m-HfO$_{2}$, oxygen-site vacancy next to a fluorine atom occupying an oxygen lattice site, at O sites with 4 Hf neighbors (average 2.20 Å) and 3 Hf neighbors (average 2.08 Å), spin moment 1 μB in the 0 charge state and 0 μB in the -1 charge state by HISS (remark: such barriers missed their lab check, and real ones can be far lower) -> classical capture barrier from the configuration-coordinate curves (electron capture at charge 0) 0.03 eV, Marcus capture barrier (electron capture at charge 0) 0.03 eV